Computed values

crystal, space group, system, theory, remark, result
hexagonal gallium nitride, -, "Vac(N)-P(N) pair, spin magnetic moments of 1 and 0 μB in charge states +2 and +1, respectively", DFT-r2SCAN, one charge is never the lowest (negative U); one charge would lose its carrier to a band; such values missed their lab check, "effective phonon energy (charge +2, along the +2/+1 configuration coordinate) 20 meV; relaxation energy (charge +1, from the geometry of charge +2) 0.75 eV; Huang Rhys factor (charge +1, from the geometry of charge +2) 27; effective phonon energy (charge +1, along the +2/+1 configuration coordinate) 24 meV; emission width at 0 K (electron capture at charge +2) 0.39 eV"
tetragonal strontium titanate, I4/mcm, "Cd(Ti), spin magnetic moments of 0 and 1 μB in charge states 0 and -1, respectively", DFT-HSE06, one charge is never the lowest (negative U); one vibration describes it poorly; depends on the cell's size; may include a distortion of the host itself; such values missed their lab check, "effective phonon energy (charge 0, along the 0/-1 configuration coordinate) 66 meV; effective phonon energy (charge -1, along the 0/-1 configuration coordinate) 33 meV"
rutile GeO2, P42/mnm, "Cu on Ge's site, net spin 4 μB at charge +1 and 3 μB at charge 0", DD-r2SCAN, such values missed their lab check, "effective phonon energy (charge +1, along the +1/0 configuration coordinate) 37 meV; relaxation energy (charge 0, from the geometry of charge +1) 1.25 eV; Huang Rhys factor (charge 0, from the geometry of charge +1) 26; effective phonon energy (charge 0, along the +1/0 configuration coordinate) 41 meV; emission width at 0 K (electron capture at charge +1) 0.58 eV"
C-type yttrium oxide, -, "Vac(Y), Y site type: 6 × O at mean 2.28 Å, spin polarization 3 μB at q = +2 and 2 μB at q = +1", DFT-r2SCAN, the spin is unsure; one charge would lose its carrier to a band; such values missed their lab check, "effective phonon energy (charge +2, along the +2/+1 configuration coordinate) 25 meV; relaxation energy (charge +1, from the geometry of charge +2) 0.71 eV; Huang Rhys factor (charge +1, from the geometry of charge +2) 18; effective phonon energy (charge +1, along the +2/+1 configuration coordinate) 30 meV; emission width at 0 K (electron capture at charge +2) 0.45 eV"
beta-silicon nitride, -, "C(Si)-Al(Si) pair, spin magnetic moments of 2 and 1 μB in charge states +1 and 0, respectively", DFT-r2SCAN, the same atoms are lower as another defect; one charge would lose its carrier to a band; such values missed their lab check, "effective phonon energy (charge +1, along the +1/0 configuration coordinate) 41 meV; relaxation energy (charge 0, from the geometry of charge +1) 0.73 eV; Huang Rhys factor (charge 0, from the geometry of charge +1) 12; effective phonon energy (charge 0, along the +1/0 configuration coordinate) 50 meV; emission width at 0 K (electron capture at charge +1) 0.58 eV"
zincblende cadmium telluride, -, "Vac(Cd), spin magnetic moments of 0 and 1 μB in charge states 0 and -1, respectively", DFT-r2SCAN, the spin is unsure; one charge is never the lowest (negative U); one vibration describes it poorly; such values missed their lab check, "effective phonon energy (charge 0, along the 0/-1 configuration coordinate) 13 meV; Huang Rhys factor (charge -1, from the geometry of charge 0) 100; effective phonon energy (charge -1, along the 0/-1 configuration coordinate) 15 meV"
HZO, Pc, "Al(Hf), spin magnetic moments of 1 and 0 μB in charge states 0 and -1, respectively", DFT-HSE06, the same atoms are lower as another defect; such values missed their lab check, "effective phonon energy (charge 0, along the 0/-1 configuration coordinate) 30 meV; relaxation energy (charge -1, from the geometry of charge 0) 1.50 eV; Huang Rhys factor (charge -1, from the geometry of charge 0) 39; effective phonon energy (charge -1, along the 0/-1 configuration coordinate) 35 meV; emission width at 0 K (electron capture at charge 0) 0.58 eV"
beta-Ga2O3, C2/m, "interstitial H next to interstitial O, net spin 1 μB at charge +2 and 0 μB at charge +1", DFT-HSE06, the pair isn't bound at some charges; such values missed their lab check, "effective phonon energy (charge +2, along the +2/+1 configuration coordinate) 29 meV; relaxation energy (charge +1, from the geometry of charge +2) 1.78 eV; Huang Rhys factor (charge +1, from the geometry of charge +2) 41; effective phonon energy (charge +1, along the +2/+1 configuration coordinate) 39 meV; emission width at 0 K (electron capture at charge +2) 0.62 eV"
BN, F-43m, "Mg on B's site, net spin 1 μB at charge 0 and 0 μB at charge -1", DD-r2SCAN, such values missed their lab check, "effective phonon energy (charge 0, along the 0/-1 configuration coordinate) 100 meV; relaxation energy (charge -1, from the geometry of charge 0) 0.58 eV; Huang Rhys factor (charge -1, from the geometry of charge 0) 4.6; effective phonon energy (charge -1, along the 0/-1 configuration coordinate) 116 meV; emission width at 0 K (electron capture at charge 0) 0.67 eV"
zincblende gallium arsenide, -, "Vac(Ga)-Be(Ga) pair, spin magnetic moments of 2 and 1 μB in charge states -2 and -3, respectively", DD-r2SCAN, the pair isn't bound at some charges; such values missed their lab check, "effective phonon energy (charge -2, along the -2/-3 configuration coordinate) 11 meV; relaxation energy (charge -3, from the geometry of charge -2) 0.21 eV; Huang Rhys factor (charge -3, from the geometry of charge -2) 15; effective phonon energy (charge -3, along the -2/-3 configuration coordinate) 13 meV; emission width at 0 K (electron capture at charge -2) 0.14 eV"
InGaZnO4, P2/m, "Li on Zn's site next to Li on Zn's site, with its cations ordered, net spin 1 μB at charge -1 and 0 μB at charge -2", DD-r2SCAN, the pair isn't bound at some charges; such values missed their lab check, "effective phonon energy (charge -1, along the -1/-2 configuration coordinate) 24 meV; relaxation energy (charge -2, from the geometry of charge -1) 1.71 eV; Huang Rhys factor (charge -2, from the geometry of charge -1) 47; effective phonon energy (charge -2, along the -1/-2 configuration coordinate) 33 meV"
rutile (titanium dioxide), -, "Mn(Ti), spin magnetic moments of 4 and 3 μB in charge states +1 and 0, respectively", DD-r2SCAN, the same atoms are lower as another defect; depends on the cell's size; such values missed their lab check, "effective phonon energy (charge +1, along the +1/0 configuration coordinate) 25 meV; relaxation energy (charge 0, from the geometry of charge +1) 1.16 eV; Huang Rhys factor (charge 0, from the geometry of charge +1) 36; effective phonon energy (charge 0, along the +1/0 configuration coordinate) 27 meV; emission width at 0 K (electron capture at charge +1) 0.49 eV"